First-principles data

Task: estimate the rev-vdW-DF2 on r2SCAN+rVV10 geometries result for one Pb atom on free-standing monolayer 1H-WSe2 with one W vacancy (remark: the same calculation in r2SCAN+rVV10 missed its lab check).
Answer: E_sheet + E_free atom − E_sheet+atom at the most stable site 3.11 eV, energy at the top of the pass-through barrier, relative to the atom far from the sheet -1.73 eV, ΔE at the most stable site, relative to an adatom on the defect-free sheet -2.17 eV and energy at the through-sheet saddle point with respect to an adatom on the defect-free sheet -0.78 eV